DFT results

When a pair made of germanium at a substitutional site and gold at a substitutional site in diamond cubic silicon [Fd-3m, no. 227] (spin magnetic moments of 2 and 3 μB in charge states +1 and 0, respectively) is calculated with DD-r2SCAN (remark: the spin is unsure), the mass-weighted structural difference ΔQ = (Σ mi ΔR_i²)^½ between charge states +1 and 0 is 1.34 amu^½ Å and the peak atomic displacement for the +1/0 charge-state pair is 0.06 Å.

When a pair made of a missing carbon atom and a phosphorus dopant on a carbon site in 4H-silicon carbide (both defect sites at hexagonal (h) C positions, net magnetization 1 μB in charge state 0 and 0 μB in charge state -1) is calculated with r2SCAN meta-GGA (remark: one charge is never the lowest (negative U)), the mass-weighted structural difference ΔQ = (Σ mi ΔR_i²)^½ between charge states 0 and -1 is 2.64 amu^½ Å and the peak atomic displacement for the 0/-1 charge-state pair is 0.44 Å.